Calculated properties

amorphous Ga-Zn oxide (Ga:Zn = 2:1), Ga atom (bonded to 4 O; 2.97 Å from the defect) at interstitial H (charge -1; as H on metal; nearest metals Ga at 1.5 Å, Ga at 2.5 Å, Ga at 2.8 Å, Ga at 3.0 Å and Ga at 3.1 Å) by LAK on r2SCAN geometries (remark: such values missed their lab check; a learned potential made the glass; usually not the lowest form at this charge) → ⁷¹Ga C_Q -20.0 MHz